DFT results

Al6As3In2Sb5 in R3m, neutral aluminum-site vacancy (V_Al) (site 4 of 6), relative to the pure elements, supercell of 48 atoms
functional: PBEsol
E_form: 3.36 eV

Ca2GaPt4Zn3 in P-4m2, neutral gallium antisite on the platinum site (Ga_Pt) (site 1 of 3), relative to the pure elements, supercell of 30 atoms
functional: PET-OMAD-S (machine-learned potential)
E_form: 0.89 eV